When a surface O atom (bonded to 2 Hf, and to Ta of the adsorbate; 1.2 Å below the adsorbate-free surface's top heavy atom) beside the adsorbed product of the step O-H* + Ta(NMe2)5 → O-Ta(NMe2)4* + HNMe2 on a-HfO2 (6.7 OH/nm²) (coverage 0.84 per nm²) is calculated with HSE06 ΔSCF on r2SCAN+rVV10 geometries (remark: its lab check passed, but had no case like this; one small patch, and a learned potential made the glass; the product may have lower forms), the binding energy E_b of the oxygen 1s level with respect to the vacuum level of the surface without adsorbates (calibrated to one measured line) is 534.72 eV and the oxygen 1s core-electron binding energy shift (ΔCEBE) from the same level in the substrate is 0.37 eV.
We ran r2SCAN ΔSCF on r2SCAN+rVV10 geometries on an O atom (in ClMoO2; bonded to Mo; one of 2 alike) of reacted MoO2Cl2 (split into ClHMoO3 (with OH from the slab, with no bond to the surface) and Cl (on Zn)) on hydroxylated hexagonal (wurtzite) ZnO(10-10) with terminal OH at 3.0, bridging OH at 3.0 and H2O at 3.0 per nm² (coverage 0.75 per nm²) (remark: its lab check passed, but had no case like this; other products may be lower; less sure, as electrons probably drifted into a level that the hole pulls down) and found that its binding energy E_b of the oxygen 1s level with respect to the vacuum level of the surface without adsorbates (calibrated to one measured line) is 536.11 eV, its oxygen 1s core-electron binding energy shift (ΔCEBE) from the same level in the substrate is 1.16 eV and its screening component of the substrate-referenced oxygen 1s binding-energy shift is 0.35 eV.
We ran HSE06 ΔSCF on r2SCAN+rVV10 geometries on a surface O atom (bonded to H and Si, and to Ru of the adsorbate; level with the adsorbate-free surface's top heavy atom) beside the adsorbed product of the step O-Ru(C5H5)* + HCOOH → O-Ru(O2CH)* + CpH (earlier: RuCp2 binds at O-H and loses Cp as CpH) on SiO2(101) (α-cristobalite, single SiOH: 4.9 nm⁻²) (coverage 0.61 per nm²) (remark: its lab check passed, but had no case like this; the product may have lower forms) and found that its binding energy E_b of the oxygen 1s level with respect to the vacuum level of the surface without adsorbates (calibrated to one measured line) is 540.04 eV and its oxygen 1s core-electron binding energy shift (ΔCEBE) from the same level in the substrate is 2.09 eV.